{"compound": "AcGaF6(11-20)", "space_group": "R-3m", "system": "slab thickness = 7.1 Å", "method": "PBEsol", "electron affinity χ [eV]": 3.03}
{"compound": "In2Te3", "system": "indium-site aluminum (site 1 of 2) in a sheet, on 1 of 14 sublattice sites", "method": "r²SCAN", "electron affinity χ [eV]": 3.83}
{"compound": "WMo2S6", "system": "tungsten-site chromium in a sheet, on 1 of 4 sublattice sites", "method": "GAM", "electron affinity χ [eV]": 4.38}
{"compound": "SrLaAgSTe2(010)", "space_group": "Cmcm", "system": "slab thickness = 7.2 Å", "method": "BEEF-vdW", "electron affinity χ [eV]": 3.47}
{"compound": "BaHfSe3(001)", "space_group": "Cmcm", "system": "slab thickness = 13.0 Å", "method": "PBEsol", "electron affinity χ [eV]": 3.87}
{"compound": "La5PAs4", "space_group": "Immm", "system": "(010) surface, 9.1 Å film", "method": "HISS", "remark": "doubtful: this k-mesh is coarse for a metal", "electron affinity χ [eV]": 3.69}
{"compound": "InNiO3(11-20)", "space_group": "R3c", "system": "slab thickness = 7.8 Å", "method": "HSE06", "electron affinity χ [eV]": 6.12}
{"compound": "CsHSe", "space_group": "R3m", "system": "(11-20) surface, 8.4 Å film", "method": "LDA", "electron affinity χ [eV]": 1.55}